First-principles data

crystal & case & theory & remark & initial-state term of the Si 2p XPS chemical shift, measured from the mean peak position within the Si layer of the defect-free model [eV] \\
\hline
SiO₂ on (110)-oriented Si & Si atom (bonded to 3 Si at 2.34 to 2.39 Å; 2.1 Å from the defect's centre; 6.7 Å into the Si from the interface) at a Si vacancy (charge -1; spin moment 1 μB; 6.7 Å into the Si from the interface) in a stack & PBEsol ΔSCF on HSE06 geometries & atoms' shifts narrowly missed their lab check; one small model of the interface; the frozen core made Si's shifts 12% too large in test molecules; not converged with the cell's size & -0.64 \\